Simulation summary

Calculations on Ir growth on Ir(111) by thermal ALD with alternating pulses of Ir(C2H4)2(acac) and H2O (doses: 10 Pa for 2 s then 100 Pa for 10 s, with 5 s purges, acac: acetylacetonate) with a mean-field microkinetic model on optB88-vdW//rev-vdW-DF2 (worse than guessing on published processes) (remark: this model missed its lab check; the model has no sink for the precursor's carbon, so any that stays limits growth) yield a minimum ALD-window substrate temperature (50–400 °C scanned) of 225 °C.
With a mean-field microkinetic model on optB88-vdW//rev-vdW-DF2 (worse than guessing on published processes), we obtain for thermal atomic layer deposition of Ru on Ru(0001) from Ru(PF3)5 and O2, with Ru(PF3)5 dosed first (doses: 10 Pa for 2 s then 100 Pa for 10 s, with 5 s purges) (remark: this model missed its lab check) a minimum ALD-window substrate temperature (50–400 °C scanned) of 400 °C and a top of the ALD temperature window over a 50 to 400 °C sweep of 400 °C.
Calculations on Rh(Me-amd)(CO)2-based thermal ALD of rhodium on rhodium (111) with N2H4 as the second reactant (doses: 10 Pa for 2 s then 100 Pa for 10 s, with 5 s purges, Me-amd: N,N'-dimethylacetamidinate) with a mean-field microkinetic model on RPBE//rev-vdW-DF2 (worse than guessing on published processes) (remark: this model missed its lab check; the model has no sink for the precursor's carbon, so any that stays limits growth; near this end, may be a numerical spike; near this end, growth that counts as self-limited may still rise with the dose) yield a minimum ALD-window substrate temperature (50–400 °C scanned) of 150 °C.